- CH2OH* → HCHO* + H* on the Si-terminated Mo3Si(110) surface: RPBE//rev-vdW-DF2 transition-state energy relative to the adsorbed reactant 0.85 eV
- reaction Rh(acac)(CO)2* → Rh(CO)2* + acac* on Si-terminated MnP-type RhSi(011) (axes b < a < c), acac: acetylacetonate: optB88-vdW//rev-vdW-DF2 (remark: the same calculation in rev-vdW-DF2 missed its lab check) transition-state energy relative to the adsorbed reactant 0.05 eV, transition-state energy referenced to the vapour-phase reactant -2.87 eV
- reaction TiCpCl* → TiCl* + (Cp)* on Si-terminated C49-TiSi2(021) (axes a < c < b): rev-vdW-DF2 (remark: this method missed its lab check; the surface itself rearranges; the barrier may be far too high, as the path may not begin at the reactant's lowest pose; DFT didn't follow the whole path) transition-state energy relative to the adsorbed reactant 1.42 eV
- reaction Ir(acac)(CO)2* → Ir(CH3C(O)CC(CH3)O)(CO)2* + H* on Ir(111) precovered with 7.4 Si per nm², 1.61 nm² cell, acac: acetylacetonate: optB88-vdW//rev-vdW-DF2 (remark: the same calculation in rev-vdW-DF2 missed its lab check on clean surfaces' barriers) transition-state energy relative to the adsorbed reactant 1.30 eV, transition-state energy referenced to the vapour-phase reactant -0.74 eV, coverage-induced shift of the transition-state energy from its clean-surface value, both relative to the gas phase 1.04 eV
- dissociation of adsorbed CH3N(C)CH2 into adsorbed CH3N(C)CH and H on Ni(111): rev-vdW-DF2 (remark: this method missed its lab check) transition-state energy relative to the adsorbed reactant 0.71 eV
- surface dissociation step IrF3* + * → IrF2* + F* on Al/Ir-terminated IrAl(110): RPBE//rev-vdW-DF2 (remark: further bonds break past the saddle) transition-state energy relative to the adsorbed reactant 0.46 eV
- CH3C(O)2CHC(CH3)O* → acac* + O* on the Mo(111) surface, acac: acetylacetonate: rev-vdW-DF2 (remark: this method missed its lab check) transition-state energy relative to the adsorbed reactant 0.41 eV
- the reaction SiF2N(CH3)2* → N(CH3)2* + SiF2* on Si-terminated hexagonal MoSi2(10-11): r2SCAN+rVV10//rev-vdW-DF2 (remark: the same calculation in rev-vdW-DF2 missed its lab check) transition-state energy relative to the adsorbed reactant 0.83 eV